CuF(g) + e⁻ → Cu(g) + F⁻(g) by r2SCAN-D4//ωB97X-D3(BJ) (remark: not checked against measurements) => thermochemical threshold energy at 0 K 0.90 eV
the gas-phase dissociative ionization e⁻ + SnFBr2 → SnBr2⁺ + F + 2 e⁻ by B2GP-PLYP-D3(BJ)//ωB97X-D3(BJ) (remark: not checked against measurements) => thermochemical threshold energy at 0 K 12.37 eV
gas-phase ion-pair formation e⁻ + GeH2(tBu) → GeH2⁻ + tBu⁺ + e⁻ by ωB97M-V//ωB97X-D3(BJ) (remark: not checked against measurements) => thermochemical threshold energy at 0 K 7.33 eV
the gas-phase dissociative ionization e⁻ + YMe2(OH) → YMe(OH)⁺ + CH3 + 2 e⁻ by B2GP-PLYP-D3(BJ)//ωB97X-D3(BJ) (remark: not checked against measurements) => thermochemical threshold energy at 0 K 8.39 eV